Computed values

crystal & system & functional & remark & log10 of the defect diffusion coefficient in cm²/s at 100 °C, with the Fermi level at the CBM and trapping at charge -1 & log10 of the defect diffusion coefficient in cm²/s at 200 °C, with the Fermi level at the CBM and trapping at charge -1 \\
\hline
interstitial H in amorphous InGaZnO4 of low density (5.53 g/cm³) & 168-atom sample no. 4 & DD-PBE0 + transition-state theory with r²SCAN prefactors & a learned potential made the glass; the activation energy is too high, to judge by measurements; corrected for the glass's own relaxation & -24.3 & -19.2 \\